Calculated properties

1. NaAg3O4 in P2/m: r2SCAN density 6.55 g/cc, E_coh per atom 3.08 eV/atom, density of states at the Fermi energy 0.243 per eV per atom